DFT results

Within r2SCAN, interstitial Ta in alpha-Al2O3 [R-3c] (charge +3) is found to have a net atomic charge from Bader analysis for one Al atom 3.7 Å from the center of the defect of 2.36 e.
Within r2SCAN, nitrogen-site phosphorus (P_N) in aluminum nitride (charge state 0) is found to have a mean Bader charge on 4 Al atoms at 2.2 Å from the defect centre of 2.35 e, a net atomic charge from Bader analysis for one Al atom 3.1 Å from the center of the defect of 2.40 e, a mean Bader charge on 10 N atoms at 3.2 Å from the defect centre of -2.40 e and a net atomic charge from Bader analysis for one N atom 4.9 Å from the center of the defect of -2.41 e.
A surface Al atom (bonded to 6 Ru and 4 Al; level with the surface's top heavy atom; one of 8 alike) of clean RuAl(110) slab was studied in r2SCAN on r2SCAN+rVV10 geometries, where its ground-state partial charge on Al from Bader analysis equals 1.64 e and its Al Bader charge (core-hole state, incl. hole charge) equals 0.26 e.
Within r2SCAN on r2SCAN+rVV10 geometries, a surface Al atom (bonded to 6 Ni and 4 Al, and to F of the adsorbate; 0.1 Å above the adsorbate-free surface's top heavy atom) beside intact adsorbed SiMe3F on bare NiAl(110) (coverage 1.08 per nm²) is found to have a ground-state partial charge on Al from Bader analysis of 1.69 e and an Al Bader charge (core-hole state, incl. hole charge) of 0.23 e.